{"formula": "ordered W0.5Mo0.5S2", "sg": "No. 35", "xc": "r2SCAN+rVV10", "non-polar reference's energy above the crystal [meV/atom]": 825}
{"formula": "LaTiGe3 (lanthanum titanium germanide)", "sg": "No. 194", "xc": "r²SCAN", "mean phonon frequency (La) [cm-1]": 106, "mean phonon frequency (Ti) [cm-1]": 240, "mean phonon frequency (Ge) [cm-1]": 161}